Ta2VPt3 (space group Pmma, no. 51)
functional: DFT (r2SCAN)
elastic constant (C11): 441 GPa
elastic constant (C12): 118 GPa
elastic constant (C13): 158 GPa
elastic constant (C22): 474 GPa
elastic constant (C23): 148 GPa
elastic constant (C33): 449 GPa

HfRhAl (space group Pnma, no. 62)
functional: DFT (r2SCAN)
resistivity times mean free path along worst axis: 29.9 ×10⁻¹⁶ Ω m²

Hf3Mn3Ge2Si (space group P-62m)
functional: DFT (r2SCAN)
log moment slope with log volume: 1.03
hydrostatic bulk modulus: 135 GPa

YPt2CuSi2 (space group P-3m1, no. 164)
functional: DFT (r2SCAN)
plasma frequency: 6.05 eV
rms Fermi velocity: 7.11 ×10⁵ m/s
resistivity times mean free path: 10.5 ×10⁻¹⁶ Ω m²
lowest plasma frequency: 3.19 eV
highest plasma frequency: 7.05 eV
resistivity times mean free path along best axis: 8.06 ×10⁻¹⁶ Ω m²

BaPr2PdO5 (space group P4/mbm, no. 127)
functional: DFT (r2SCAN)
bulk over shear modulus: 2.26
longitudinal sound speed: 5.34 km/s
transverse sound speed: 2.82 km/s
mean sound speed: 3.15 km/s
Debye temperature: 377 K
minimum lattice thermal conductivity: 0.99 W/(m K)

VNi2Pt2 (space group C2/m, no. 12)
functional: DFT (r2SCAN)
colour CIELAB (L*): 86
colour CIELAB (a*): 1
colour CIELAB (b*): -2
colour CIELAB (C*): 2

TlAgBeF4 (space group P21/m, no. 11)
functional: DFT (r2SCAN)
volume: 14.3 Å³ per atom

CsLiZnPo2 (space group I-4m2)
functional: r²SCAN+rVV10
energy above hull: 0.0 meV/atom
cohesive energy: 2.65 eV/atom
density: 6.29 g/cm³
formation energy with spin-orbit coupling: -0.775 eV/atom